Calculated properties

Al3Sc5N8 [R-3m], -3% [1-100] uniaxial strain by r²SCAN -> E(ε) − E(0) 12.48 meV per atom, uniaxial stress (+ tensile, − compressive) -13.05 GPa
MgHg2Se2Te [Immm] by GGA-PBE (remark: doubtful: it includes the strain energy of another functional's geometry) -> formation enthalpy -0.32 eV/atom
Ga3P2As [C2221] by MACE-MPA-0 (machine-learned potential) -> formation enthalpy -0.41 eV/atom
La2Na2Sb2O [Imm2] by MACE-MPA-0 (machine-learned potential) -> volume per atom 27.5 Å3/atom
Al2Ga2AsSb3 [R3m], -1.5% [0001] uniaxial strain by GGA-PBEsol -> effective mass of electrons 0.12 m_0
NbTaNa2O6 [R3], +2% equibiaxial strain in (0001) by CHGNet 0.3.0 (machine-learned potential) -> volume per atom 12.7 Å3/atom
Ga3In2AlN6 [Cm], +1% [100] uniaxial strain by WC -> effective mass of electrons 0.12 m_0
MoWSe4, freestanding sheet, uniaxial strain εyy = +0.75%, y in-plane and ⊥ shortest lattice vector by GGA-PBEsol -> lowest Γ-point phonon frequency excluding acoustic modes (imaginary reported as negative) 101.3 cm^-1